Compound & Space group & System & Theory & Remark & Result \\
\hline
amorphous In-Ga-Zn oxide (In:Ga:Zn = 2:1:3) & - & Zn atom (bonded to 4 O; 3.70 Å from the defect) at an O vacancy (charge 0; the missing O was bonded to 2 In and 2 Zn; nearest metals In at 1.3 Å, Zn at 2.1 Å, In at 2.4 Å, Zn at 3.1 Å and Zn at 3.1 Å) & DFT (r2SCAN) & not checked against measurements; a learned potential made the glass; with the core hole its sign may differ & initial-state Zn 1s core-level binding energy shift relative to the Zn average in the defect-free film 0.31 eV; Zn 1s binding energy shift without final-state effects, relative to the same atom in the absence of the defect 0.08 eV \\
protolysis of Ta(N(CH3)2)5 by H2O2 in the gas phase, giving Ta(N(CH3)2)4(OOH) and HN(CH3)2 & - & - & r²SCAN-D4//ωB97X-D3(BJ) & the same calculation in ωB97M-V missed its lab check on activation energies; part of the path wasn't followed, so the barrier may be higher & enthalpy of activation at 298 K (singlet pathway, from separated reactants) -49.9 kJ/mol \\
amorphous In-Zn oxide (In:Zn = 1:2) & - & O atom (bonded to 4 Zn; 3.07 Å from the defect) at interstitial H (charge -1; as a hydroxyl; nearest metals Zn at 2.4 Å, Zn at 2.4 Å, In at 2.6 Å, In at 2.7 Å and Zn at 2.7 Å) & LAK on r²SCAN geometries & such values missed their lab check; a learned potential made the glass; it may ionize in a larger cell; metals trap two of the electrons, and in HSE06 such forms are almost never as stable as charge +1; includes a lasting rearrangement of the glass & C_Q (e²qQ/h) of ¹⁷O -1.58 MHz \\
clean monoclinic ZrO2(-111) surface & - & F atom (bonded to Cl, and to Zr of the surface; one of 2 alike) of intact adsorbed ClF3, θ = 0.75 nm⁻² & HSE06 ΔSCF on r²SCAN+rVV10 geometries & its lab check passed, but had no case like this; at best metastable, as a reacted form is lower; less sure, as electrons probably drifted into a level that the hole pulls down & F 1s binding energy (referenced to the vacuum level of the adsorbate-free surface, calibrated to one measured line) 689.81 eV \\
the aqueous cleavage of the Hf-O bond of Hf(OH)3-OHf(OH)3 (a cluster model of HfO2) by acid hydrolysis with H3O⁺ & - & 6 further explicit waters, etchant at 1 mol/L, hydrolysis & r²SCAN-D4/SMD//B3LYP-D4 & this method missed its lab check; includes the metal's uptake of water; the metal may hold too few waters; forms with a further bridge, which can be much lower, were left out & ΔG of the reactant complex vs. separated reactants (25 °C) -147.3 kJ/mol; relative Gibbs free energy of the Hf–O cleavage TS at 25 °C (separated reactants = 0) -89.3 kJ/mol; relative Gibbs energy of the post-reaction complex (25 °C, separated reactants as zero) -117.9 kJ/mol \\
amorphous mixed oxide of indium, gallium and zinc in the atomic proportions 5:1:3 & - & O atom (bonded to 2 In and 1 Zn at 1.92 to 2.10 Å), quenched sample no. 6, free of defects & r²SCAN with semicore states & such values missed their lab check; a learned potential made the glass & C_Q (e²qQ/h) of ¹⁷O 3.95 MHz \\
BN (boron nitride) & F-43m, No. 216 & Cu atom occupying a B lattice site, charge -1, spin 1/2, about Cs symmetry, nucleus: B with 4 N at 1.51 to 1.59 Å, 2.58 Å from the atom with the most spin, mean of 2 alike, the higher in isotropic coupling's size of 2 such & PBEsol on HSE06 geometries & - & isotropic ¹¹B hyperfine coupling constant -2.41 MHz; b(¹¹B) (A∥ = a + 2b) 0.97 MHz; nuclear quadrupole coupling constant of ¹¹B -0.53 MHz; integrated spin magnetization in the atom's Voronoi volume 0.004 electrons \\
an antiparallel bilayer of CdCl2 on ZrSe2 in AbC BaC stacking & - & sites lettered from the bottom, anions in capitals, strained to a common lattice & DFT (LDA) & not checked against measurements & Ev vs. top-surface vacuum level -5.650 eV; conduction band minimum relative to the top vacuum level -5.367 eV \\